Computed values

Task: estimate the HSEsol result for hexagonal WC (P-6m2).
Answer: electronic density of states near the Fermi level (within about 0.4 eV) 0.101 states/eV per atom

Q: What does r²SCAN+rVV10+SOC give for Hg_Au (site 2 of 2) in Ba₆IrPtAu₂ (R3) (25% Hg)?
A: The electronic density of states near the Fermi level (within about 0.4 eV) is 0.636 states/eV per atom.

Q: What does HSE06 give for δ-Al3Ni2 (P-3m1)?
A: The electronic density of states near the Fermi level (within about 0.4 eV) is 0.211 states/eV per atom.

Task: estimate the HISS result for neutral v_Be (site 2 of 2) in Be₂Ru (P6₃/mmc) (36-atom cell).
Answer: electronic density of states near the Fermi level (within about 0.4 eV) 0.446 states/eV per atom

Task: estimate the r2SCAN result for W_Ta in K₃HfTa₂O₉ (P3̄m1) (1 in 6).
Answer: electronic density of states near the Fermi level (within about 0.4 eV) 0.360 states/eV per atom

Q: What does r2SCAN give for Mo₃PbO₈ (Immm)?
A: The electronic density of states near the Fermi level (within about 0.4 eV) is 0.271 states/eV per atom, the spin polarisation of the electronic states near the Fermi level is 80.83 % and the largest on-site spin moment is 1.511 Bohr magnetons.

Task: estimate the optB88-vdW result for Na_Pd in PdSe₂ (Pa3̄) (1 in 8).
Answer: electronic density of states near the Fermi level (within about 0.4 eV) 0.543 states/eV per atom

Q: What does r2SCAN give for LaHf₂Pd₉ (P4/mmm)?
A: The electronic density of states near the Fermi level (within about 0.4 eV) is 0.124 states/eV per atom.